Calculated properties

PBEsol predicts that rock-salt MgO with 2 Ti for Mg and 2 Mg vacancies in 16 formula units (lowest arrangement found, stress-free, space group C2/m, pseudocubic axes a ≤ b ≤ c) (remark: not checked against measurements) has an a-axis lattice constant of 4.196 Å, a unit-cell dimension b of 4.196 Å, a lattice constant c of 4.254 Å, a formula-unit volume of 18.72 Å3 and a max(abs(α − 90°), abs(β − 90°), abs(γ − 90°)) of 0.9 deg.
LDA predicts that zinc-blende-type AlN alloyed with Fe at a cation fraction of 4.17% (stress-free, Al46Fe2N48 SQS supercell, one configuration) (remark: not checked against measurements) has an a-axis lattice constant of 4.347 Å.
LDA gives In+Gd co-substituted rocksalt AlN (cation-site fractions: 4.17% In, 4.17% Gd) (stress-free, Al44In2Gd2N48 SQS supercell, one configuration) (remark: not checked against measurements) an a-axis lattice constant of 4.098 Å.
LDA gives layered hexagonal (held flat) AlN with Ca on 16.7% of the cation sites and Zr on 16.7% of the cation sites (clamped to the wurtzite phase's (0001) plane at 0% biaxial strain, one quasi-random Al32Ca8Zr8N48 cell) (remark: not checked against measurements) an a-axis lattice constant of 3.285 Å and a c of 4.568 Å.
r2SCAN+rVV10 predicts that Ga- and V-codoped o-ZrO2 (Pca2₁), Ga at 9.38% and V at 9.38% of the cation sublattice (stress-free, Zr26Ga3V3O64 SQS supercell, one configuration) (remark: not checked against measurements; the polar phase is strongly distorted) has an a-axis lattice constant of 5.301 Å, a cell length b of 5.012 Å and a c of 5.051 Å.
r²SCAN gives polar orthorhombic (Pca21) HfO2 with Sr on 6.25% of the cation sites and W on 6.25% of the cation sites (stress-free, one quasi-random Hf28Sr2W2O64 cell) (remark: not checked against measurements) an a-axis lattice constant of 5.269 Å, a cell length b of 5.064 Å and a c of 5.092 Å.
r2SCAN+rVV10 predicts that wurtzite AlN co-doped with Sr (25% of cation sites) and Sn (25% of cation sites) (stress-free, Al24Sr12Sn12N48 SQS supercell, one configuration) (remark: not checked against measurements) has an a-axis lattice constant of 3.433 Å and a c of 5.394 Å.
r2SCAN+rVV10 gives Zn-doped layered hexagonal BeO (50% of cation sites, layers held flat) (stress-free, Be24Zn24O48 SQS supercell, one configuration) (remark: not checked against measurements) an a-axis lattice constant of 3.028 Å and a c of 4.786 Å.